First-principles data

When RbZnBrCl<sub>2</sub> [#62] is calculated with DFT-r2SCAN, the calculated least direct gap is 4.28 eV.
When CuAu-type CuGaS<sub>2</sub> is calculated with DFT-r2SCAN, the calculated least direct gap is 0.89 eV. Experiment gives CuGaS2 (chalcopyrite, I-42d) a band gap of 2.53 eV (298 K, direct).
When Tl2GeTe5 [I4/mcm] is calculated with DFT-HSE06, the calculated least direct gap is 0.15 eV. Experimentally, Tl2GeTe5 (P4/mbm) has a band gap of 0.17 eV (Seebeck curve shape).
We ran DFT-HSE06 on LaSiAsPH [#29] and found that its calculated least direct gap is 1.17 eV.
When Y<sub>3</sub>Ag<sub>3</sub>Sb<sub>4</sub> [#220] is calculated with DFT-HSE06, the calculated least direct gap is 1.08 eV.
We ran DFT-HSE06 on Lu<sub>4</sub>Pt<sub>3</sub>P<sub>4</sub> [#215] and found that its calculated least direct gap is 0.61 eV.
We ran DFT-r2SCAN on Mn<sub>3</sub>As<sub>2</sub> [#72] and found that its calculated least direct gap is 1.07 eV.
When HgZnBe2S4 [I-42m] is calculated with DFT-HSE06, the calculated least direct gap is 3.13 eV.